First-principles data

When the reaction HfCp(NMe2)3 → Hf(C5H5)(NMe2)2* + NMe2* (HfCp(NMe2)3 = (cyclopentadienyl)tris(dimethylamido)hafnium) on Ru(0001) with 1 ML of H in fcc hollow sites (lateral cell area: 1.01 nm²) is calculated with rev-vdW-DF2//r2SCAN+rVV10 (remark: r2SCAN+rVV10 missed its lab check on barriers; a lower path may exist; crowded by its periodic images), the transition-state energy (relative to the separated reactants) is 1.21 eV.